Calculated properties

formula & symmetry & method & result \\
\hline
GaCl & C2/m & r2SCAN+rVV10 & hole mass in the heaviest direction 26.42 mₑ; holes' distance to the next band at their edge 2.84 eV; electrons' least distance to the next band, among the states near their edge 0.74 eV; holes' least distance to the next band, among the states near their edge 2.75 eV; distance from the electrons' edge to the other spin's 0.00 eV; distance from the holes' edge to the other spin's 0.00 eV \\
Na3SiS3F & R3m & r2SCAN & density 2.20 g/cm³; cohesive energy 3.82 eV/atom \\